## MgO
r2SCAN+D3(BJ)-ATM results
static dielectric constant: 9.5
lab value: static permittivity 9.8 (bulk)

## Mg2ZnCl6 (C2/m), -2% biaxial strain in the (001) plane
HSE06@PBE results
calculated smallest direct gap: 6.455 eV

## Sn₃Ge₃N₈ (R3), -0.8% biaxial strain parallel to (0001)
PET-MAD-S 1.6 (machine-learned potential) results
energy relative to the unstrained cell: 1.602 meV/atom
mean in-plane stress, positive in tension: -2.402 GPa

## Ba₂AuSbS₄ (Pmmm)
PET-OMat-S (machine-learned potential) results
volume: 29.7 Å³/atom

## ZnHgS₂ (P4̄m2), +1.5% uniaxial strain parallel to [100]
Stillinger-Weber (force field) results
energy relative to the unstrained cell: 1.325 meV/atom
uniaxial stress, positive in tension: 1.274 GPa

## In5GaN6 (P3m1), +1.5% biaxial strain in the (0001) plane
GFN1-xTB (tight binding) results
volume: 16.9 Å³/atom

## CaCNP (R3m)
HSE06@PBE results
calculated smallest direct gap: 2.717 eV

## La5Pb3 (P63/mcm)
DFT (r2SCAN) results
density of states within about 0.4 eV of the Fermi level: 0.870 states/eV per atom